Computed values

Sc4O3SeS2 in C2
functional: PBE
mean distance from S to its 4 nearest neighbours: 2.564 Å
mean distance from Se to its 4 nearest neighbours: 2.653 Å